{"compound": "Li2CaAg2As2", "space_group": "R-3m", "system": "(10-11) surface, 7.5 Å film", "method": "r2SCAN", "average nearest-neighbour interatomic distance [angstrom]": 2.611, "separation of the film's two opposite outermost atomic planes [angstrom]": 6.647, "shortest interatomic distance [angstrom]": 2.480}
{"compound": "Ca-Ag-Zn compound Ca₃Ag₂Zn", "space_group": "P4/mmm, #123", "system": "Sc at the Ca position (Sc_Ca) (next to 4 Ag and 4 Zn), substitution level 1/12", "method": "r2SCAN", "density of electronic states g(E) within roughly 0.4 eV on either side of the Fermi level [states/eV per atom]": 0.645}
{"compound": "stannite Cu₂HgGeTe₄", "space_group": "I-42m, #121", "system": "Tl at the Hg position (Tl_Hg), substitution level 1/4", "method": "HSE06", "remark": "doubtful: it includes the strain energy of another functional's geometry", "substitution energy E_sub [eV]": 0.56}
{"compound": "layered hexagonal MgMoN₂", "method": "PBEsol", "directionally averaged hole effective mass (harmonic mean) [m₀]": 0.408}
{"compound": "tantalum titanium carbide (Ta₃TiC₄)", "system": "thin film exposing the (11-20) face, t_film ≈ 8 Å, surface ∥ parent {110}_cubic, outermost Ta → W", "method": "HSE06", "density of electronic states g(E) within roughly 0.2 eV on either side of the Fermi level [states/eV per atom]": 0.332}
{"compound": "La₄SnAsS₂", "space_group": "P2/m, #10", "system": "Si at the As position (Si_As), substitution level 1/4", "method": "HISS", "density of electronic states g(E) within roughly 0.4 eV on either side of the Fermi level [states/eV per atom]": 0.225}
{"compound": "Ga₂AlInSe₂S₂", "space_group": "Cm, #8", "method": "rev-vdW-DF2", "average volume per atom [A^3/atom]": 24.5}
{"compound": "Ca-Pt-Cu-Ga compound CaPtCuGa₂", "space_group": "I-4m2, #119", "system": "(100) surface, slab thickness = 8.2 Å", "method": "HSE06", "remark": "doubtful: it includes the strain energy of another functional's geometry", "surface energy per unit area [J m-2]": 0.90}